Crystal & Space group & Case & Theory & Remark & Formation energy [eV] \\
\hline
monoclinic CdZn5S5Se & Cm, #8 & neutral Zn vacancy (VZn) (site 2 of 5), 36-atom cell, from the pure elements & hybrid DFT (HSE06) & doubtful: it includes the strain energy of another functional's geometry & 5.2 \\